First-principles data

formula	symmetry	method	saturation magnetization [T]	spin polarisation P(E_F) [%]
Mg3HfCo8	R3m	r2SCAN meta-GGA	0.88	-61
V6Ge5	Ibam	r2SCAN meta-GGA	0.072	14